DFT results

splitting of surface-bound CH3OH into surface-bound CH3O and one hydrogen adatom on ruthenium (0001) precovered with methylcyclopentadienyl at an areal density of 1.9 nm⁻², A = 1.59 nm² by r²SCAN+rVV10//rev-vdW-DF2 (remark: the same calculation in rev-vdW-DF2 missed its lab check on clean surfaces' barriers) → forward activation barrier from the adsorbed reactant 0.64 eV, Ea,rev (from separately adsorbed products) 1.55 eV
reaction Ir(Me-amd)(CO)2* → Ir(CH3NC(CH3)NCH2)(CO)2* + H* on Ir(111) precovered with 5.0 C2H5 per nm², 1.61 nm² cell, Me-amd: N,N'-dimethylacetamidinate by optB88-vdW//rev-vdW-DF2 (remark: the same calculation in rev-vdW-DF2 missed its lab check on clean surfaces' barriers) → forward activation barrier from the adsorbed reactant 0.89 eV, saddle-point energy with respect to the gaseous reactant -0.41 eV, ΔΔE_TS (covered − clean, each vs. gas phase) 2.43 eV
loss of one H atom from adsorbed CH3C(O)2CHC(CH2)O to the Rh(100) surface, leaving CH3C(O)2CHC(CH)O* and H* by rev-vdW-DF2 (remark: this method missed its lab check) → forward activation barrier from the adsorbed reactant 0.80 eV
the reaction MoO2I2* → MoO2I* + I* on Mo(110) precovered with 10.7 H per nm², 1.12 nm² cell by rev-vdW-DF2 (remark: this method missed its lab check on clean surfaces' barriers; it may split as it lands) → forward activation barrier from the adsorbed reactant 0.10 eV